DFT results

Task: estimate the r²SCAN+rVV10 result for monolayer MoSi2N4 on VTe2.
Answer: unrelaxed work of separation 0.299 J/m², spacing 3.60 Å, work function of the contact 4.694 eV and change of vacuum level on adding the sheet -0.137 eV

Task: estimate the r²SCAN+rVV10 with HSE06 band edges result for Pm-3m KZnF3(100) on Cmc21 Rb2Se3(010).
Answer: valence offset (film less substrate) -2.66 eV and conduction offset (film less substrate) 2.18 eV

Q: What does r²SCAN+rVV10 with HSE06 band edges give for a Pnma Mg<sub>2</sub>SiO<sub>4</sub>(101)/I-4 ZnIn<sub>2</sub>Se<sub>4</sub>(100) heterostructure?
A: The valence offset (film less substrate) is -1.70 eV and the conduction offset (film less substrate) is 3.27 eV.

Task: estimate the r²SCAN with HSE06 band edges result for ErAs deposited on InAlP<sub>2</sub>(001) (remark: this method failed a lab check: a barrier's change between two contacts on one III–V crystal; this method failed a lab check: a barrier's change between two nitrides or other such compounds on Si or Ge; 4f levels left out).
Answer: electron barrier 0.47 eV and hole barrier 1.76 eV